pair of neutral H and Zn atoms in vacuum, lowest-energy state found, with respect to the isolated atoms / scalar-relativistic LDA (remark: not checked against measurements) / interaction energy (0.05 Å apart): 5921.1 eV / interaction energy (0.07 Å apart): 3725.8 eV / interaction energy (0.1 Å apart): 2193.9 eV / interaction energy (0.125 Å apart): 1540.1 eV / interaction energy (0.15 Å apart): 1132.4 eV / interaction energy (0.2 Å apart): 660.2 eV
pair of neutral O and P atoms in vacuum, lowest-energy state found, with respect to the isolated atoms / scalar-relativistic ωB97M-V (remark: not checked against measurements) / interaction energy (0.35 Å apart): 826.9 eV / interaction energy (0.4 Å apart): 585.2 eV / interaction energy (0.45 Å apart): 427.4 eV / interaction energy (0.5 Å apart): 321.6 eV / interaction energy (0.6 Å apart): 196.6 eV / interaction energy (0.7 Å apart): 122.7 eV
pair of neutral Sr and Tl atoms in vacuum, lowest-energy state found, with respect to the isolated atoms / scalar-relativistic ωB97M-V (remark: not checked against measurements) / interaction energy (0.8 Å apart): 704.0 eV / interaction energy (0.9 Å apart): 434.7 eV / interaction energy (1 Å apart): 275.3 eV
pair of neutral Fe and Br atoms in vacuum, lowest-energy state found, with respect to the isolated atoms / scalar-relativistic Hartree-Fock (remark: not checked against measurements) / interaction energy (0.25 Å apart): 9438.8 eV / interaction energy (0.3 Å apart): 6207.2 eV / interaction energy (0.35 Å apart): 4194.2 eV / interaction energy (0.4 Å apart): 2847.6 eV / interaction energy (0.45 Å apart): 2005.7 eV / interaction energy (0.5 Å apart): 1464.2 eV
pair of neutral Cr and Te atoms in vacuum, lowest-energy state found, with respect to the isolated atoms / scalar-relativistic LDA (remark: not checked against measurements) / interaction energy (1.3 Å apart): 45.49 eV / interaction energy (1.4 Å apart): 29.18 eV / interaction energy (1.5 Å apart): 18.14 eV / interaction energy (1.6 Å apart): 10.56 eV / interaction energy (1.8 Å apart): 2.120 eV / interaction energy (2 Å apart): -1.599 eV
pair of neutral P and Nb atoms in vacuum, lowest-energy state found, with respect to the isolated atoms / scalar-relativistic Hartree-Fock (remark: not checked against measurements) / interaction energy (1.8 Å apart): 2.392 eV / interaction energy (2 Å apart): 0.165 eV
pair of neutral P and Hf atoms in vacuum, lowest-energy state found, with respect to the isolated atoms / scalar-relativistic r²SCAN (remark: not checked against measurements) / interaction energy (0.25 Å apart): 10078.0 eV / interaction energy (0.3 Å apart): 6393.2 eV / interaction energy (0.35 Å apart): 4269.8 eV / interaction energy (0.4 Å apart): 2965.4 eV / interaction energy (0.45 Å apart): 2108.6 eV / interaction energy (0.5 Å apart): 1519.0 eV
pair of neutral Kr and Zr atoms in vacuum, lowest-energy state found, with respect to the isolated atoms / scalar-relativistic CCSD(T) (remark: not checked against measurements) / interaction energy (1.5 Å apart): 30.32 eV / interaction energy (1.6 Å apart): 21.18 eV / interaction energy (1.8 Å apart): 10.37 eV / interaction energy (2 Å apart): 4.924 eV / interaction energy (2.2 Å apart): 2.380 eV / interaction energy (2.4 Å apart): 1.176 eV
pair of neutral Al and Ba atoms in vacuum, lowest-energy state found, with respect to the isolated atoms / scalar-relativistic MP2 (remark: not checked against measurements) / interaction energy (0.25 Å apart): 7661.3 eV / interaction energy (0.3 Å apart): 5107.4 eV / interaction energy (0.35 Å apart): 3509.3 eV / interaction energy (0.4 Å apart): 2464.4 eV / interaction energy (0.5 Å apart): 1332.9 eV / interaction energy (0.6 Å apart): 794.9 eV
pair of neutral B and La atoms in vacuum, lowest-energy state found, with respect to the isolated atoms / scalar-relativistic CCSD(T) (remark: not checked against measurements) / interaction energy (1.1 Å apart): 35.51 eV / interaction energy (1.2 Å apart): 21.82 eV / interaction energy (1.3 Å apart): 13.14 eV / interaction energy (1.4 Å apart): 7.672 eV / interaction energy (1.5 Å apart): 4.102 eV / interaction energy (1.6 Å apart): 1.671 eV
pair of neutral B and Br atoms in vacuum, lowest-energy state found, with respect to the isolated atoms / scalar-relativistic LDA (remark: not checked against measurements) / interaction energy (0.125 Å apart): 8353.7 eV / interaction energy (0.15 Å apart): 6025.8 eV / interaction energy (0.2 Å apart): 3443.2 eV / interaction energy (0.25 Å apart): 2178.9 eV / interaction energy (0.3 Å apart): 1489.0 eV / interaction energy (0.35 Å apart): 1055.6 eV
an isolated pair of neutral Se and Pd atoms, lowest electronic state found, relative to the separate atoms / scalar-relativistic PBE0 (remark: not checked against measurements) / interaction energy (1.4 Å apart): 23.80 eV / interaction energy (1.5 Å apart): 13.63 eV / interaction energy (1.6 Å apart): 7.150 eV / interaction energy (1.8 Å apart): 0.481 eV / interaction energy (2 Å apart): -1.917 eV
pair of neutral Ne and Ga atoms in vacuum, lowest-energy state found, with respect to the isolated atoms / scalar-relativistic Hartree-Fock (remark: not checked against measurements) / interaction energy (1.6 Å apart): 3.748 eV / interaction energy (1.8 Å apart): 1.974 eV / interaction energy (2 Å apart): 1.103 eV / interaction energy (2.2 Å apart): 0.629 eV / interaction energy (2.4 Å apart): 0.358 eV / interaction energy (2.6 Å apart): 0.202 eV
pair of neutral Ge and Ba atoms in vacuum, lowest-energy state found, with respect to the isolated atoms / scalar-relativistic r²SCAN (remark: not checked against measurements) / interaction energy (0.3 Å apart): 10435.7 eV / interaction energy (0.35 Å apart): 7076.0 eV / interaction energy (0.4 Å apart): 4915.3 eV / interaction energy (0.45 Å apart): 3452.5 eV / interaction energy (0.5 Å apart): 2506.0 eV / interaction energy (0.6 Å apart): 1416.8 eV
pair of neutral Zn and Pt atoms in vacuum, lowest-energy state found, with respect to the isolated atoms / scalar-relativistic ωB97M-V (remark: not checked against measurements) / interaction energy (0.35 Å apart): 8142.8 eV / interaction energy (0.4 Å apart): 5540.5 eV / interaction energy (0.45 Å apart): 3902.5 eV / interaction energy (0.5 Å apart): 2805.8 eV / interaction energy (0.6 Å apart): 1472.9 eV / interaction energy (0.7 Å apart): 806.1 eV
an isolated pair of neutral Hf and Ta atoms, lowest electronic state found, relative to the separate atoms / scalar-relativistic PBE0 (remark: not checked against measurements) / interaction energy (0.4 Å apart): 9978.4 eV / interaction energy (0.45 Å apart): 6944.8 eV / interaction energy (0.5 Å apart): 4894.4 eV / interaction energy (0.6 Å apart): 2495.3 eV / interaction energy (0.7 Å apart): 1330.3 eV / interaction energy (0.8 Å apart): 748.1 eV